Calculated properties

Within r2SCAN, with a whole hole, monoclinic CoLaO3 [C2/c, No. 15] is found to have a photon energy of the first O K-edge NEXAFS peak (FCH) of 528.7 eV, a position of the first maximum in the first derivative of the full-core-hole O K-edge XAS spectrum of 528.3 eV and a position of the most intense feature in the oxygen K-edge spectrum calculated with a full 1s hole of 534.4 eV.